We ran vdW-DF-C09 on HfCo4Ga3 intermetallic [P4/mmm, no. 123] and found that its density of states within about 0.4 eV of the Fermi energy is 0.662 states/eV per atom. When a (0001) film of MoRu2 (about 13 Å thick, with Fe for the outermost Ru) is calculated with hybrid DFT (HSE06), the density of states within about 0.2 eV of the Fermi energy is 0.591 states/eV per atom, the spin polarization ratio near the Fermi energy is -14.24 % and the highest spin magnetic moment among all atomic sites is 3.300 Bohr magnetons. We ran MACE-MPA-0 (machine-learned potential) on strontium zirconium nitride (SrZrN2) [Imma, no. 74] and found that its E_f is -1.12 eV per atom. When a 2D slab of tin selenide (Sn2Se3) [P-3m1, no. 164] (layer count 1) is calculated with optB88-vdW, the calculated band-gap energy is 0.00 eV. When Cd3SSe2 [Cc, no. 9] is calculated with DFT (r2SCAN), the cell parameter a is 7.411 Å, the cell length b is 12.84 Å, the c-axis lattice parameter is 7.408 Å, the theoretical density is 5.268 g/cm3, the mean nearest-neighbour (NN) spacing is 2.586 Å and the angle β between the conventional lattice vectors a and c is 109.4 °. When a neutral gold-site vacancy (V_Au) in Ba5RhAu2 intermetallic [Pbam, no. 55] (32 atoms/cell) is calculated with hybrid DFT (HSE06), the density of states within about 0.4 eV of the Fermi energy is 0.588 states/eV per atom. When HfZr2CN2(110) surface [I4/mmm, no. 139] (11.4 Å slab) is calculated with DFT-PBEsol, the density of states within about 0.2 eV of the Fermi energy is 0.268 states/eV per atom. We ran DFT-PBEsol on the (10-10) surface of Zr6CN2 [P-31m] (19.6 Å film) and found that its surface energy per unit area is 2.08 J m-2.